Computed values

r2SCAN+rVV10 gives polar orthorhombic (Pca21) ZrO2 with La on 6.25% of the cation sites and F on 3.12% of the anion sites (stress-free, one quasi-random Zr30La2O62F2 cell, uniform polarization reversal with the polar and spacer layers swapping roles) (remark: not checked against measurements) a transition-state energy for polarization switching, relative to the initial polar state of 48.0 meV per formula unit, an end-point energy difference of the switching path (final minus initial) at fixed dopant arrangement of 30.7 meV per formula unit and a P$_{s}$ = ΔP/2 along the c axis of 48.1 μC cm⁻².
HSE06 gives the F-Si pair (FO–SiHf) in zircon-type hafnium silicate (charge 0, spin 1/2, about C1 symmetry, nucleus: F with 1 Si at 1.62 Å and 1 Hf at 2.43 Å, part of the defect, 2.78 Å from the atom with the most spin) a Voronoi spin population of the atom of 0.040 electrons, a s contribution to the site's PAW-sphere spin magnetisation of 0.002 electrons and a net p-electron spin within the atom's projector augmented-wave sphere of 0.007 electrons.
HSE06 on r2SCAN geometries gives an In atom (bonded to 5 O; to 7 O without the defect; 3.70 Å from the defect) at an O vacancy (charge +2; the missing O was bonded to 1 In, 2 Ga and 1 Zn; nearest metals In at 2.0 Å, Ga at 2.0 Å, Zn at 2.2 Å, Ga at 2.4 Å and Ga at 3.4 Å) in amorphous 2:3:1 indium-gallium-zinc oxide (remark: such values missed their lab check, which had only other elements; a learned potential made the glass; includes a lasting rearrangement of the glass) a ¹¹⁵In quadrupolar coupling constant C_Q of -169 MHz.
r2SCAN on HSE06 geometries gives the Ca-Ti pair (CaAl–TiAl) in 2H-aluminum nitride (charge +1, spin 1/2, about C1 symmetry, nucleus: N with 4 Al at 1.85 to 1.90 Å, 2.79 Å from the atom with the most spin) (remark: in a test radical the isotropic part was over 25% off the all-electron value) an isotropic ¹⁴N hfcc of 4.21 MHz and a nitrogen-14 anisotropic hyperfine parameter (A∥ − a)/2 of 3.29 MHz.
r2SCAN ΔSCF gives an O atom (bonded to 3 Al at 1.87 to 1.93 Å and 1 Ti at 2.20 Å; bonded to the added Al; 2.1 Å into the amorphous Al2O3 from the electrode's outer plane) at Al on N's site (2.1 Å into the amorphous Al2O3 from the electrode's outer plane) in a stack of TiN(001)/a-Al$_{2}$O$_{3}$/TiN(001) stack with 5.2 extra O atoms per nm² (remark: atoms' shifts narrowly missed their lab check; one small model of the interface; the stack has a lower, rebuilt form; includes a wider rearrangement of the stack; atoms move off their sites) an O 1s core-level shift relative to the same atom in the defect-free structure of 2.40 eV.
RPBE//r2SCAN+rVV10 gives the reaction O-H* + SnMe4 → O-SnMe3* + CH4 (first ligand exchange) on hydroxylated rutile-phase SnO$_{2}$(110) bearing 4.7 terminal and 4.7 bridging OH groups per nm² (surface cell area 1.29 nm²) (remark: r2SCAN+rVV10 missed its lab check on barriers; sensitive to the slab's thickness) a transition-state energy relative to the adsorbed state of 1.54 eV, an energy of the transition state above the separated reactants of 1.89 eV, a reverse activation barrier measured from the adsorbed final state of 1.88 eV and an overall reaction barrier, maximum energy rise from any state to a subsequent state, including product desorption of 1.89 eV.
PBEsol on r2SCAN geometries gives an extra Co atom in amorphous GeSe (charge +3, Fermi level at mid-gap, mean over cells' lowest sites) (remark: not checked against measurements; a learned potential made the glass) an incorporation energy with respect to bulk Co of 0.25 eV and a solution energy relative to a free Co atom of -5.57 eV.
HSE06 ΔSCF on r2SCAN+rVV10 geometries gives a Mo atom (in ClMoO2; bonded to 2 O and Cl, and to 2 O of the surface) of reacted MoO2Cl2 (split into ClMoO2 (on O and Zr) and Cl (on Zr)) on clean monoclinic ZrO$_{2}$(001) slab (adsorbed at a surface density of 0.93 × 10¹⁴ per cm²) (remark: not checked against measurements; the surface is metastable, as it has a lower form; other products may be lower; less sure, as electrons probably drifted into a level that the hole pulls down; less sure for a transition metal in a compound) a binding-energy shift ΔE$_{B}$ of the Mo 3d5/2 level from that of Mo bound to 2 O and 2 Cl in gaseous MoO$_{2}$Cl$_{2}$ of -1.10 eV.